Computed values

At the r2SCAN+rVV10 level, amorphous As24Se68Te8 (remark: a learned potential made the glass; this method failed its lab check; its conductivities tend to be low) shows a Allen-Feldman thermal conductivity (600 K) of 0.146 W/(m K).